DFT results

hexagonal La2O3, aluminum–nitrogen complex (Al(La)–N(O)), charge 0, spin 1/2, on the O site with 6 La at a mean 2.73 Å, about Cs symmetry by PBEsol on HSE06 geometries (remark: this charge is never the stable one) -> total aluminum spin population 0.00 electrons, total lanthanum spin population 0.06 electrons, total nitrogen spin population 0.83 electrons, total oxygen spin population 0.12 electrons
corundum (Al2O3), hafnium–magnesium complex (Hf(Al)–Mg(Al)), charge -1, spin 1/2, about C3 symmetry by PBEsol on HSE06 geometries -> total aluminum spin population 0.10 electrons, total hafnium spin population 0.50 electrons, total magnesium spin population 0.01 electrons, total oxygen spin population 0.39 electrons
2H-AlN, oxygen–titanium complex (O(N)–Ti(Al)), charge 0, spin 1, about Cs symmetry by r2SCAN on HSE06 geometries -> total aluminum spin population 0.15 electrons, total nitrogen spin population 0.18 electrons, total oxygen spin population 0.08 electrons, total titanium spin population 1.59 electrons
alpha-quartz GeO2 in P3121, Al on Ge's site next to P on Ge's site, charge +1, spin 1/2, about C1 symmetry by DD-PBE0 on HSE06 geometries (remark: HSE06, which gave the structure, may spread the hole too far) -> total aluminum spin population -0.01 electrons, total germanium spin population -0.01 electrons, total oxygen spin population 1.02 electrons, total phosphorus spin population 0.00 electrons